Simulation summary

Q: What does DFT-r2SCAN give for heavily doped BP (F-43m) with 1.56% substitution of P by C ([C] = 6.7×10²⁰ cm⁻³) (without spin-orbit coupling, periodic arrangement of neutral dopant atoms, undoped bulk r2SCAN cell dimensions) (remark: the same calculation in HSE06 missed its lab check)?
A: The m_opt (pristine host, rigid-band model, equal hole density) is 0.394 m_0 and the bare plasma energy for the same number of holes in the rigid bands of the undoped host is 1.53 eV.

Task: estimate the LAK on r²SCAN geometries result for GaP (F-43m) with a substitutional tin concentration of 1.5×10²¹ cm⁻³ (6.25% of the gallium sublattice) (without spin-orbit coupling, periodic arrangement of neutral dopant atoms, undoped bulk r2SCAN cell dimensions) (remark: the same calculation in HSE06 missed its lab check).
Answer: optical effective mass m*_opt from rigidly filling the undoped host's conduction band with as many electrons 0.431 m_0 and unscreened plasma energy of the undoped host in the rigid-band approximation at the same electron concentration 2.22 eV